Compound & Symmetry & System & Method & Remark & Result \\
\hline
bare Pt(111) & - & reaction MoCp2H2 → MoH2(C5H5)* + C5H5* (MoCp2H2 = bis(cyclopentadienyl)dihydridomolybdenum), 1.07 nm² cell, gas at 10 Pa & transition-state theory on optB88-vdW//r2SCAN+rVV10 & r2SCAN+rVV10 missed its lab check on sticking probabilities; a higher saddle may lie on the way; its electronic state is in doubt; the adsorbed molecule has a nearly broken bond; the path was followed in a higher electronic state & log10 of the site-normalized net reaction rate in s⁻¹ at 150 °C, with competing channels neglected 4.2; log10 of the site-normalized net reaction rate in s⁻¹ at 250 °C, with competing channels neglected 3.9; log10 of the site-normalized net reaction rate in s⁻¹ at 350 °C, with competing channels neglected 3.6; log10 of the site-normalized net reaction rate in s⁻¹ at 450 °C, with competing channels neglected 3.3 \\
di-sec-butylamine adsorbed on α-cristobalite SiO2(101) with 4.9 single silanols per nm² & - & coverage 0.61 per nm², intact & r2SCAN+rVV10 & this method missed its lab check & energy of adsorption, negative when adsorption is favorable -1.13 eV \\
a single Pt adatom on 4H-SiC(0001), with one H on each top Si atom & - & including any reaction with the surface & r2SCAN+rVV10 & this method missed its lab check; it reacts with the surface, and a lower structure may well be missing & Eb = E_slab + E_atom − E_slab+atom 4.27 eV \\
beta-Ga2O3 & C2/m & C on O's site next to F on O's site, charge +1, on the O site with 3 Ga at 1.84 to 1.94 Å, atom: C with 1 O at 1.62 Å and 3 Ga at 1.93 to 1.95 Å, part of the defect & r2SCAN ΔSCF & such values missed their lab check & initial-state term of ΔEB(C 1s) (reference: interstitial C, defect charge +4) -6.91 eV \\
a-InGaZnO₄ at a low density of 4.75 g/cm³ & - & O atom (bonded to 1 In, 2 Ga and 1 Zn at 1.91 to 2.25 Å), defect-free, quenched sample 7 & r2SCAN with semicore states & such values missed their lab check; a learned potential made the glass & electric quadrupole coupling constant C_Q of the O-17 nucleus -3.42 MHz \\
2H-MoS₂ & - & substitutional chlorine impurity at the sulfur site, with the pure elements as reservoirs & HSE06 & not checked against measurements & defect formation energy E^f for a mid-gap Fermi level 1.17 eV; stable charge state q at midgap EF 1 e; E_f(q = +1, EF = E_VBM) 0.44 eV; E_f(q = 0, EF = E_VBM) 1.27 eV; E_f(q = -1, EF = E_VBM) 2.71 eV \\
Cu₂O(100) model of the Cu native oxide, with 5.6 bridging OH sites per nm² & - & reaction O-H* + Ru(tmm)(CO)3 → O-Ru(CO)3(tmm·H)* (Ru(tmm)(CO)3 = tricarbonyl(trimethylenemethane)ruthenium) at a full inhibitor layer of (dimethylamino)trimethylsilane (bound by SiMe3(NMe2) + H* → SiC3H9* + C2H7N; 2.8 per nm²), 1.43 nm² cell & HSE06-D3(BJ)//r2SCAN+rVV10 & not checked against measurements; from a constrained structure, not a true saddle & ETS relative to the separated reactants 3.82 eV; ETS − EIS, with the adsorbed state as initial state (IS) 4.20 eV; ΔETS, inhibited minus uninhibited surface, each at its best site 3.51 eV \\
atomic N adsorbed on hydroxylated monoclinic HfO2(-111), with 2.3 terminal OH, 2.3 bridging OH and 2.3 H2O per nm² & - & coverage 0.76 per nm², reacted: NOH2 (with H2O from the surface, on Hf) & HSE06-D3//r2SCAN+rVV10 & not checked against measurements; other products may be lower & adsorption energy with surface reaction, referenced to the gas-phase molecule (exothermic negative) -1.98 eV \\